{"formula": "an O vacancy with added S near the interface of HfO2/SiO2 on Si(001)", "case": "0.1 Å into the amorphous SiO2 from interface 1, the upper (001) face of Si against SiO2", "xc": "HISS", "remark": "one site in one model; one charge is only metastable; the defect moves or rebonds away from this site; includes a wider rearrangement of the stack; the same calculation in HSE06 missed its lab check", "thermodynamic transition level ε(+2/0) relative to the Si valence band maximum [eV]": -1.04, "thermodynamic transition level ε(+1/0) relative to the Si valence band maximum [eV]": -2.50}